Simulation summary

PET-OMAD-S (machine-learned potential) run on Ti2C [P-3m1] finished: ΔE relative to Fd-3m = 6.02 meV atom⁻¹